Within GGA-PBE, orthorhombic Ta2NbSi6 (C222) is found to have a density of states within about 0.2 eV of the Fermi level of 0.370 states/eV per atom. Within rev-vdW-DF2, Ge2SbAuTe5 (P3m1) (-2% biaxial strain in the (0001) plane) is found to have a density of states within about 0.2 eV of the Fermi level of 0.624 states/eV per atom, an energy relative to the unstrained cell of 4.446 meV/atom and a mean in-plane stress, positive in tension of -1.163 GPa. Within r²SCAN, LiPt4Au2Cd (Pmmm) (+2.4% biaxial strain in the (001) plane, other dimensions held) is found to have a density of states within about 0.2 eV of the Fermi level of 0.433 states/eV per atom. Within r²SCAN, rhombohedral InHg (R-3m) (biaxial ε∥ = +2.4%, (0001) plane) is found to have a density of states within about 0.2 eV of the Fermi level of 0.440 states/eV per atom and a mean Fermi velocity of 12.79 10⁵ m/s. Within GGA-PBEsol, orthorhombic Sn2GePb2 (Imm2) is found to have a density of states within about 0.2 eV of the Fermi level of 0.203 states/eV per atom, a shear modulus (Hill average) of 15.70 GPa, a Young's modulus (Hill average) of 41.44 GPa, a Poisson's ratio (Hill average) of 0.320, a longitudinal speed of sound in a polycrystal of 2.930 km/s and a transverse speed of sound in a polycrystal of 1.509 km/s. Within GGA-PBEsol, YP2 (P6/mmm) is found to have a density of states within about 0.2 eV of the Fermi level of 0.393 states/eV per atom and a mean Fermi velocity of 9.210 10⁵ m/s. orthorhombic Sn2CuAu (Imm2) (biaxial ε∥ = -3%, (100) plane) was studied in GGA-PBE (remark: doubtful: the k-mesh, or the interpolation on it, may be too coarse), where its density of states within about 0.2 eV of the Fermi level equals 0.353 states/eV per atom. Within LDA, trigonal GaInNAs (P3m1) is found to have a density of states within about 0.2 eV of the Fermi level of 0.363 states/eV per atom. VWSi4 (Cmmm) (-1% uniaxial strain along [100]) was studied in r²SCAN, where its density of states within about 0.2 eV of the Fermi level equals 0.302 states/eV per atom, its energy relative to the unstrained cell equals 1.870 meV/atom and its uniaxial stress, positive in tension equals -4.565 GPa. orthorhombic Cu3Ir (Cmmm) (under an applied pressure of 12 GPa) was studied in r²SCAN, where its density of states within about 0.2 eV of the Fermi level equals 0.509 states/eV per atom and its mean Fermi velocity equals 5.505 10⁵ m/s. SnSi4Ge5 (R3m) (-1.5% biaxial strain in the (10-10) plane, other dimensions held) was studied in GGA-PBEsol, where its density of states within about 0.2 eV of the Fermi level equals 0.074 states/eV per atom, its energy relative to the unstrained cell equals 6.193 meV/atom and its mean in-plane stress, positive in tension equals -2.867 GPa. MgHgSe2 (P4/mmm) (at 1.5 GPa) was studied in LDA, where its density of states within about 0.2 eV of the Fermi level equals 0.245 states/eV per atom and its mean Fermi velocity equals 6.827 10⁵ m/s. AuAlN2 (R3m) was studied in GGA-PBEsol, where its density of states within about 0.2 eV of the Fermi level equals 0.582 states/eV per atom and its mean Fermi velocity equals 2.938 10⁵ m/s. MnFePtNi (Pmmm) was studied in GGA-PBE, where its density of states within about 0.2 eV of the Fermi level equals 1.021 states/eV per atom, its mean Fermi velocity equals 3.058 10⁵ m/s, its spin polarisation near the Fermi level equals -49.86 % and its largest spin moment on one atom equals 3.329 μB. Within GGA-PBE, ZnSnAsSb (R3m) (+2% uniaxial strain along [1-100]) (remark: doubtful) is found to have a density of states within about 0.2 eV of the Fermi level of 0.046 states/eV per atom. VNbC2 (P-6m2) (-1% biaxial strain in the (0001) plane) was studied in GGA-PBE, where its density of states within about 0.2 eV of the Fermi level equals 0.557 states/eV per atom, its mean Fermi velocity equals 3.778 10⁵ m/s, its energy relative to the unstrained cell equals 3.128 meV/atom and its mean in-plane stress, positive in tension equals -4.636 GPa. trigonal VWS3Se (P3m1) (+2% uniaxial strain parallel to [11-20]) was studied in PBE+D3(BJ), where its density of states within about 0.2 eV of the Fermi level equals 0.246 states/eV per atom, its spin polarisation near the Fermi level equals -34.75 %, its largest spin moment on one atom equals 0.663 μB, its energy relative to the unstrained cell equals 4.020 meV/atom and its uniaxial stress, positive in tension equals 3.560 GPa. Within GGA-PBEsol, hexagonal CoSi (cobalt monosilicide) (P6_3/mmc) is found to have a density of states within about 0.2 eV of the Fermi level of 0.490 states/eV per atom, a shear modulus (Hill average) of 46.89 GPa, a Young's modulus (Hill average) of 130.4 GPa and an energy relative to the P213 structure of 279.6 meV/atom. VWS4 (Cm) (on the lattice of NbWS4) was studied in optB88-vdW, where its density of states within about 0.2 eV of the Fermi level equals 0.476 states/eV per atom. TiNb2MoN4 (P3m1) (-1% biaxial strain in the (11-20) plane) was studied in GGA-PBEsol, where its density of states within about 0.2 eV of the Fermi level equals 0.388 states/eV per atom, its energy relative to the unstrained cell equals 4.345 meV/atom and its mean in-plane stress, positive in tension equals -6.942 GPa. Within rSCAN, SrHfCu2Sb4 (P4mm) (at 2 GPa) is found to have a density of states within about 0.2 eV of the Fermi level of 0.346 states/eV per atom. Within r²SCAN, VTi3Si4 (Pmmm) (+1% biaxial strain in the (001) plane) is found to have a density of states within about 0.2 eV of the Fermi level of 0.597 states/eV per atom, an energy relative to the unstrained cell of 1.557 meV/atom and a mean in-plane stress, positive in tension of 1.695 GPa. Within PW91, Hf2SiC3 (Cm) is found to have a density of states within about 0.2 eV of the Fermi level of 0.341 states/eV per atom. Experimentally, MnS (α, Fm-3m) has an ordered moment of 5 μB (for Mn, 4.2 K). cubic MnS (manganese(II) sulfide) (Fm-3m) was studied in LDA, where its density of states within about 0.2 eV of the Fermi level equals 0.782 states/eV per atom, its mean Fermi velocity equals 5.650 10⁵ m/s, its spin polarisation near the Fermi level equals -28.94 % and its largest spin moment on one atom equals 3.188 μB. Within vdW-DF2, WNbO4 (P-6m2) (-3% biaxial strain in the (0001) plane) is found to have a density of states within about 0.2 eV of the Fermi level of 0.427 states/eV per atom. Within GGA-PBEsol, tetragonal CuIr2 (P4/mmm) is found to have a density of states within about 0.2 eV of the Fermi level of 1.395 states/eV per atom, a shear modulus (Hill average) of 70.30 GPa, a Young's modulus (Hill average) of 191.2 GPa, an elastic constant C11 of 409.8 GPa, an elastic constant C12 of 136.0 GPa and an elastic constant C13 of 224.2 GPa. WMoN2 (P-3m1) was studied in revPBE, where its density of states within about 0.2 eV of the Fermi level equals 0.432 states/eV per atom and its mean Fermi velocity equals 7.422 10⁵ m/s. Within r²SCAN, rhombohedral TiBi2ScO6 (R3) is found to have a density of states within about 0.2 eV of the Fermi level of 0.215 states/eV per atom. Within GGA-PBEsol, monoclinic ordered Co2Hf0.5Zr0.5Si2 (C2/m) ([001]–[010] shear strain: +1.8%) is found to have a density of states within about 0.2 eV of the Fermi level of 0.545 states/eV per atom. Within LDA, VZr2Se6 (P-3m1) is found to have a density of states within about 0.2 eV of the Fermi level of 0.353 states/eV per atom, a spin polarisation near the Fermi level of 53.90 % and a largest spin moment on one atom of 1.218 μB. monoclinic Hg2Pb3Te5 (C2/m) (biaxial ε∥ = -2.4%, (100) plane) was studied in GGA-PBEsol, where its density of states within about 0.2 eV of the Fermi level equals 0.322 states/eV per atom, its energy relative to the unstrained cell equals 6.339 meV/atom and its mean in-plane stress, positive in tension equals -1.414 GPa. A nanosheet of SnVSe3S (in-plane εxx = εyy = +1.6%) was studied in GGA-PBE (remark: doubtful), where its density of states within about 0.2 eV of the Fermi level equals 0.406 states/eV per atom and its spin polarisation near the Fermi level equals 51.81 %.